DFT results

According to r2SCAN ΔSCF, an O atom (neighbours Ga at 1.87 Å (which has 5 O), In at 2.05 Å (5 O), In at 2.14 Å (6 O); 1.94 Å from the defect) at an O vacancy (charge +2; the missing O was bonded to 3 In; nearest metals In at 2.3 Å, In at 2.5 Å, In at 2.7 Å, In at 3.2 Å and Ga at 3.5 Å) in melt-quenched amorphous InGaZnO4 (quench rate 270 K/ps) (remark: not checked against measurements; a learned potential made the glass; without the cell's charged background, about 0.2 eV higher per unit of positive charge) has a core-level O 1s binding-energy shift (relative to its element's mean in the defect-free film) of -0.64 eV. According to LAK ΔSCF on r2SCAN geometries, an O atom (neighbours Zn at 2.00 Å (which has 4 O), Zn at 2.01 Å (4 O), In at 2.09 Å (5 O), In at 2.25 Å (6 O)) in a-InZnO (In:Zn = 1:1) (undefected host, quenched structure no. 4) (remark: not checked against measurements; a learned potential made the glass) has a core-level O 1s binding-energy shift (relative to its element's mean in the defect-free film) of 0.07 eV. At the PBEsol ΔSCF on r2SCAN geometries level, the H(i)-H(i) associate in HZO (Pc, no. 7) (polar orthorhombic phase, Hf and Zr in alternate (001) planes, charge 0, atom: O with 2 Hf at 2.14 to 2.32 Å and 2 Zr at 2.18 to 2.20 Å, 2.3 Å from the defect) (remark: such values missed their lab check) shows a core-level O 1s binding-energy shift (relative to the same site in the perfect crystal) of -0.17 eV and a core-level O 1s binding-energy shift (relative to the mean over O's sites in the perfect crystal) of 0.05 eV. According to r2SCAN ΔSCF on r2SCAN+rVV10 geometries, an O atom (bonded to C, and to Ir of the surface) of intact adsorbed HCOOH on Ir(111)-(2×2) with 0.25 ML of O in fcc sites (at a coverage of 0.98/nm²) (remark: not checked against measurements) has a core-level O 1s binding-energy shift (relative to O bonded to C in gaseous HCOOH, after adding the adsorbate-free surface's work function) of -1.01 eV, an initial-state part of the O 1s shift (relative to O bonded to C in gaseous HCOOH, after adding the adsorbate-free surface's work function) of 2.23 eV and a final-state (screening) part of the O 1s shift (relative to O bonded to C in gaseous HCOOH, after adding the adsorbate-free surface's work function) of -3.24 eV. According to LAK ΔSCF on r2SCAN geometries, an O atom (neighbours Ga at 1.86 Å (which has 4 O), In at 2.12 Å (5 O), In at 2.24 Å (6 O), In at 2.59 Å (6 O)) in a-InGaO (In:Ga = 1:1) (undefected host, quenched structure no. 2) (remark: not checked against measurements; a learned potential made the glass) has a core-level O 1s binding-energy shift (relative to its element's mean in the defect-free film) of 0.13 eV. According to HSE06 ΔSCF, an O atom (bonded to 2 Si at 1.59 to 1.63 Å with an angle of 127°; 1.6 Å from the defect's centre; 2.8 Å into the amorphous SiO2 from the interface at the Si face (0001) of 4H-SiC) at a Si dangling bond (backed by three O) (charge +1; 4.3 Å into the amorphous SiO2 from the interface at the Si face (0001) of 4H-SiC) in a stack of SiO2/4H-SiC structure with polar interfaces (remark: atoms' shifts narrowly missed their lab check; one small model of the interface) has a core-level O 1s binding-energy shift (relative to the same atom without the defect) of 1.56 eV. According to PBEsol ΔSCF on r2SCAN geometries, the W(Zr) defect in monoclinic zirconia (P21/c, no. 14) (charge +2, atom: O with 1 W at 1.87 Å and 2 Zr at 2.23 to 2.29 Å, 1.9 Å from the defect) (remark: such values missed their lab check) has a core-level O 1s binding-energy shift (relative to the same site in the perfect crystal) of 1.23 eV and a core-level O 1s binding-energy shift (relative to the mean over O's sites in the perfect crystal) of 1.01 eV. According to PBEsol ΔSCF on r2SCAN+rVV10 geometries, an O atom (in a molecule with no bond to the surface; bonded to C) of intact adsorbed benzaldehyde on am-SiO2 with a surface concentration of 4.1 Si-CH3 moieties per nm² (at a coverage of 0.69/nm²) (remark: not checked against measurements; one small patch, and a learned potential made the glass; at best metastable, as a reacted form is lower) has a core-level O 1s binding-energy shift (relative to O bonded to C in gaseous benzaldehyde) of -1.16 eV. At the LAK ΔSCF on r2SCAN geometries level, an O atom (neighbours Ga at 1.86 Å (which has 4 O), Zn at 1.99 Å (4 O), In at 2.17 Å (4 O), Zn at 2.21 Å (5 O); 3.74 Å from the defect) at an O vacancy (charge 0; the missing O was bonded to 2 In and 2 Zn; nearest metals Zn at 1.7 Å, In at 1.8 Å, In at 2.5 Å, Zn at 2.6 Å and Zn at 3.5 Å) in non-crystalline In–Ga–Zn oxide with [In]:[Ga]:[Zn] = 1:1:2 (remark: not checked against measurements; a learned potential made the glass) shows a core-level O 1s binding-energy shift (relative to its element's mean in the defect-free film) of -0.33 eV. According to LAK ΔSCF on r2SCAN geometries, an O atom (neighbours Zn at 2.04 Å (which has 3 O), Zn at 2.08 Å (4 O), In at 2.19 Å (6 O), In at 2.22 Å (6 O); 2.57 Å from the defect) at an O vacancy holding one H (charge -1; as H on metal; the missing O was bonded to 2 In and 2 Zn; nearest metals Zn at 1.8 Å, Zn at 1.9 Å, In at 2.1 Å, In at 2.5 Å and Zn at 3.6 Å) in non-crystalline In–Ga–Zn oxide with [In]:[Ga]:[Zn] = 4:2:3 (remark: not checked against measurements; a learned potential made the glass; it may ionize in a larger cell; metals trap two of the electrons, and in HSE06 such forms are almost never as stable as charge +1; without the cell's charged background, about 0.2 eV higher per unit of positive charge) has a core-level O 1s binding-energy shift (relative to its element's mean in the defect-free film) of -0.53 eV. At the r2SCAN ΔSCF on r2SCAN+rVV10 geometries level, an O atom (in C5H8O2; bonded to H and C; accepting an H bond from N, donating an H bond to O) of reacted acetylacetone (enol) (inserted into a surface Si-Si bond) on NH2/H-terminated Si(100)-(2×1) (one of each per dimer, all NH2 on the same side of the dimer row) (at a coverage of 0.85/nm²) (remark: not checked against measurements; other products may be lower) shows a core-level O 1s binding-energy shift (relative to O bonded to H and C in gaseous Hacac) of -1.50 eV, an initial-state part of the O 1s shift (relative to O bonded to H and C in gaseous Hacac) of -0.20 eV and a final-state (screening) part of the O 1s shift (relative to O bonded to H and C in gaseous Hacac) of -1.30 eV. At the r2SCAN ΔSCF level, an O atom (bonded to 2 Hf at 1.98 to 2.19 Å and 1 Ta at 2.09 Å; 3.0 Å from the defect's centre; 2.0 Å into the monoclinic HfO2(001) from the electrode's outer plane) at O on N's site (in the electrode's outer plane) in a stack of monoclinic HfO2(001) between TaN(001) electrodes (remark: atoms' shifts narrowly missed their lab check; one small model of the interface; the stack has a lower, rebuilt form) shows a core-level O 1s binding-energy shift (relative to the same atom without the defect) of 0.12 eV.